DFT results

formula & symmetry & system & method & out-of-plane strain ε$_{⊥}$ for the (0001) orientation [%] \\
\hline
trigonal NaLiTa$_{2}$S$_{4}$ & P$\bar{3}$m1 & (0001) in-plane biaxial strain of -0.5% & HSE06 & 0.267 \\
Ba3SrTa2O9 & P-3m1 & -2% biaxial strain in the (0001) plane & r2SCAN & 2.564 \\
PbBrI & R-3m & -1% biaxial strain in the (0001) plane & HSE06+D3 & 1.130 \\
Si4GeSn3 & R3m & +2% biaxial strain in the (0001) plane & r2SCAN & -0.916 \\